Calculated properties

| Formula | Symmetry | Case | Method | Remark | Result |
|---|---|---|---|---|---|
| BaSrO$_{2}$ | R-3m | - | r2SCANh | - | average volume per atom 19.1 Å^3/atom |
| Ru2PrB | Pnma | (1 0 1) surface | RPBE | on (101), with the saddle 0.21 eV below the gas | RPBE energy barrier for dissociative chemisorption of N$_{2}$(g) 0.00 eV |